First-principles data

When Zr impurity at the (101̄3) symmetric tilt boundary with [12̄10] tilt axis in hexagonal close-packed Ru (one segregated atom for every 0.67 nm² of boundary) is calculated with DFT (r2SCAN) (remark: not checked against measurements; the host has moments that may be an artifact), the free-surface segregation energy from a substitutional site in bulk Ru (negative if bound) (solute at its most stable site on either fracture surface) is -1.64 eV.
We ran DFT (r2SCAN) on F at the coincidence-site-lattice interface Ru(0001)/β-Si₃N₄(0001) (1.58 nm² of interface per solute atom, surface cell ratio 25:3, relative rotation 30°, residual Si₃N₄ strain 2.6% / 2.6%) (remark: not checked against measurements; an idealized interface, with no sites tried inside the Si3N4; the fracture surfaces are metastable) and found that its free-surface segregation energy from a substitutional site in bulk Ru (negative if bound) (solute on the Ru fracture surface) is -5.03 eV.